Calculated properties

[TASK] near-interface V_In in a pseudomorphic In0.5Ga0.5As/InP(001) heterostructure, In0.5Ga0.5As side of interface 1, depth 8.1 Å, 4 As first neighbours (remark: one site in one model; shallow levels aren't counted; the defect moves or rebonds away from this site): stable charge state at the VBM of In0.5Ga0.5As = 1 e, q(E_F = E_CBM), In0.5Ga0.5As = -3 e
[HSE06 hybrid DFT] V_Ga near the Al2O3/In0.5Ga0.5As(001) interface with As termination, site 2.4 Å inside In0.5Ga0.5As from interface 1, where the upper (001) face of In0.5Ga0.5As, terminated by As, meets Al2O3, with 4 As nearest neighbours (remark: one site in one model; shallow levels aren't counted; the defect moves or rebonds away from this site; includes a wider rearrangement of the stack): stable charge state at the VBM of In0.5Ga0.5As = 1 e, q(E_F = E_CBM), In0.5Ga0.5As = -1 e